DFT results

Calculations on Bi2 Ca1 [#63] with r2SCAN+rVV10 yield a dν/dP of the highest-wavenumber mode of 7.4 cm-1/GPa, a mode Grüneisen parameter of the highest-frequency phonon of 1.82, a minimum of −∂ln ω_i/∂ln V over modes with ω_i ≥ 50 cm-1 of 1.0 and a bulk modulus (K) of 43 GPa. With r²SCAN, we obtain for C2 Ti2 V1 [#12] a dν/dP of the highest-wavenumber mode of 4.3 cm-1/GPa, a mode Grüneisen parameter of the highest-frequency phonon of 1.20, a minimum of −∂ln ω_i/∂ln V over modes with ω_i ≥ 50 cm-1 of 0.43 and a bulk modulus (K) of 197 GPa. Calculations on Er1 Rh1 Sn1 [#189] with r²SCAN yield a dν/dP of the highest-wavenumber mode of 3.1 cm-1/GPa, a mode Grüneisen parameter of the highest-frequency phonon of 2.02, a minimum of −∂ln ω_i/∂ln V over modes with ω_i ≥ 50 cm-1 of 1.1 and a bulk modulus (K) of 120 GPa. Calculations on Au1 Ni3 Si6 [#166] with r²SCAN yield a dν/dP of the highest-wavenumber mode of 3.8 cm-1/GPa, a mode Grüneisen parameter of the highest-frequency phonon of 1.52, a minimum of −∂ln ω_i/∂ln V over modes with ω_i ≥ 50 cm-1 of 1.52 and a bulk modulus (K) of 165 GPa. With r²SCAN, we obtain for B1 Co2 Fe1 [#62] a dν/dP of the highest-wavenumber mode of 3.9 cm-1/GPa, a mode Grüneisen parameter of the highest-frequency phonon of 1.43, a minimum of −∂ln ω_i/∂ln V over modes with ω_i ≥ 50 cm-1 of 0.6 and a bulk modulus (K) of 233 GPa. With r²SCAN, we obtain for B1 Pd3 [#62] a dν/dP of the highest-wavenumber mode of 3.5 cm-1/GPa, a mode Grüneisen parameter of the highest-frequency phonon of 1.23, a minimum of −∂ln ω_i/∂ln V over modes with ω_i ≥ 50 cm-1 of 0.2 and a bulk modulus (K) of 189 GPa. With r2SCAN+rVV10, we obtain for SrSn2O3 [Pcca] a dν/dP of the highest-wavenumber mode of 7.4 cm-1/GPa, a mode Grüneisen parameter of the highest-frequency phonon of 0.20, a minimum of −∂ln ω_i/∂ln V over modes with ω_i ≥ 50 cm-1 of -0.5 and a bulk modulus (K) of 15 GPa. Calculations on Al3 Ga2 O8 [#12] with r²SCAN yield a dν/dP of the highest-wavenumber mode of 5.2 cm-1/GPa, a mode Grüneisen parameter of the highest-frequency phonon of 1.26, a minimum of −∂ln ω_i/∂ln V over modes with ω_i ≥ 50 cm-1 of 0.26 and a bulk modulus (K) of 191 GPa. With r²SCAN, we obtain for CaRh2 [Fd-3m] a dν/dP of the highest-wavenumber mode of 5.1 cm-1/GPa, a mode Grüneisen parameter of the highest-frequency phonon of 2.67, a minimum of −∂ln ω_i/∂ln V over modes with ω_i ≥ 50 cm-1 of -0.4 and a bulk modulus (K) of 137 GPa. With r²SCAN, we obtain for LaCoAl4 [Pmma] a dν/dP of the highest-wavenumber mode of 5.1 cm-1/GPa, a mode Grüneisen parameter of the highest-frequency phonon of 1.01, a minimum of −∂ln ω_i/∂ln V over modes with ω_i ≥ 50 cm-1 of 0.88 and a bulk modulus (K) of 88 GPa. Calculations on Al3 Co3 Si4 [#229] with r²SCAN yield a dν/dP of the highest-wavenumber mode of 4.6 cm-1/GPa, a mode Grüneisen parameter of the highest-frequency phonon of 1.76, a minimum of −∂ln ω_i/∂ln V over modes with ω_i ≥ 50 cm-1 of 0.4 and a bulk modulus (K) of 160 GPa. Calculations on Mg3 O4 Zn1 [#166] with r²SCAN yield a dν/dP of the highest-wavenumber mode of 4.1 cm-1/GPa, a mode Grüneisen parameter of the highest-frequency phonon of 1.06, a minimum of −∂ln ω_i/∂ln V over modes with ω_i ≥ 50 cm-1 of 1.05 and a bulk modulus (K) of 173 GPa.